free-standing ZrO2 slab (parent phase: polar orthorhombic Pca21, orientation: (001), cation layers: 6), c as polar axis, both surfaces NH-substituted (2 NH for 2 O per 27 Å² on each), P+ and P− faces as cut; HSE06 on r2SCAN+rVV10 geometries (remark: not checked against measurements); bulk energy difference ΔE, parent phase minus monoclinic (P21/c) phase: 62.7 meV per cation
unsupported 8-cation-layer HfO2 (112) slab cleaved from the tetragonal P42/nmc phase, hkl in the 3.6 × 3.6 × 5.2 Å cell setting, 5 H2O/36 Å² adsorbed on each face; PBEsol on r2SCAN+rVV10 geometries (remark: not checked against measurements); bulk energy difference ΔE, parent phase minus monoclinic (P21/c) phase: 134.8 meV per cation